First-principles data

| Crystal | Symmetry | System | Theory | Formation energy [eV per atom] |
|---|---|---|---|---|
| Al31C6 | R-3 | spin-unpolarized | r2SCAN | -0.03 |
| Ni3Pt4 | Immm | - | r2SCAN | -0.11 |
| LiMnRuO4 | P3121 | - | r2SCAN+U | -1.74 |
| Cu2Ge2MoTe5 | P1 | - | r2SCAN+rVV10 | -0.12 |
| ScTa3 | P4/nmm | - | r2SCAN | 0.10 |
| FeSb3O6 | P63/mmc | - | r2SCAN+U+rVV10 | -1.22 |
| FeCoRhSbAs4 | P1 | - | r2SCAN+rVV10 | -0.28 |
| CaAl2P2Te | R3m | - | r2SCAN | -0.91 |